First-principles data

RPBE ΔSCF on r²SCAN+rVV10 geometries gives a surface Rh atom (bonded to H and 9 Rh, and to C of the adsorbate; 0.3 Å above the adsorbate-free surface's top heavy atom) beside the adsorbed product of the step C5H5* → C5H4* + H* (earlier: Cp is adsorbed alone) on bare Rh(111) (coverage 1.01 per nm²) (remark: its lab check passed, but had no case like this; the product may have lower forms) a BE(Rh 3d5/2) relative to the Fermi edge with single-line experimental calibration of 307.21 eV and a Rh 3d5/2 binding energy shift relative to the substrate peak of -0.01 eV.